First-principles data

Task: estimate the rev-vdW-DF2 result for the band of the O-H stretch of OH bonded to Hf (the highest in wavenumber of 3 such; one mode per cell) at the reacting site after the step O-Hf(NEtMe)(OH)2* + H2O → O-Hf(OH)3* + HNEtMe (earlier: Hf(NEtMe)4 binds at O-H and loses NEtMe as HNEtMe, then H2O replaces the grafted group's NEtMe with OH, releasing HNEtMe (twice)) on Q³ α-cristobalite SiO2(101) surface (4.9 SiOH nm⁻²) (1.6 nm² cell) (remark: not checked against measurements; the product may have lower forms).
Answer: out-of-plane IR intensity per cell 100 km/mol

Q: What does r2SCAN+rVV10 give for the band of the rock of CH3 bonded to Si (mixed with the antisymmetric Si-C stretch of CH3 bonded to Si; the 2nd highest in wavenumber of 3 such; 2 modes per cell) at the reacting site after the step Si-H* + SiMe3(NMe2) → Si-SiMe3* + HNMe2 on Si(110):H with one H on every atop site (1.3 nm² cell) (remark: not checked against measurements; the product may have lower forms)?
A: The out-of-plane IR intensity per cell is 0.1 km/mol.

Q: What does rev-vdW-DF2 give for the band of the bend of OH bonded to Ga and In (the lower in wavenumber of 2 such; one mode per cell) at the reacting site after the step O-H* + Si(OEt)4 → O-Si(OEt)3* + EtOH on amorphous InGaZnO4 surface with 6.9 OH groups per nm² (1.2 nm² cell) (remark: not checked against measurements; one small patch, and a learned potential made the glass; the product may have lower forms; less sure, as it couples to atoms that were held)?
A: The out-of-plane IR intensity per cell is 5.5 km/mol.

Q: What does GGA-PBEsol give for the band of the twist of NH2 bonded to Hf and Si (one mode per cell) at the reacting site after the step N-H* + Hf(NMe2)4 → N-Hf(NMe2)3* + HNMe2 on (0001) surface of β-Si3N4 bearing 6.0 NH2 and 6.0 NH per square nanometer (1.5 nm² cell) (remark: not checked against measurements; the product may have lower forms; rough, from few k-points)?
A: The in-plane IR intensity per cell (x + y) is 110 km/mol.